With r2SCAN, we obtain for tungsten on the titanium sublattice at the γus configuration for (10-10) slip by 1/3[-12-10] in hexagonal Ti (P63/mmc) (remark: this method probably overstates the magnetism) a magnetic moment of W (on the site nearest the fault plane) of 0.13 μB and a magnetic moment of W (far from the fault) of 0.00 μB.
Calculations on interstitial W diffusion in orthorhombic TiSi2 (Cmcm) (a < c < b) with r2SCAN yield a magnetic moment of W (at the transition state) of 0 μB, a relaxation volume (at the transition state) of 29.0 Å³, a shortest W-Si distance (at the transition state) of 2.33 Å and a shortest W-Ti distance (at the transition state) of 2.63 Å.
Calculations on vacancy-mediated W diffusion in cubic Ag (Fm-3m) (occupying the Ag lattice site, associated with a missing Ag atom) with optB86b-vdW on r2SCAN geometries yield a magnetic moment of W (at the transition state) of 2.13 μB.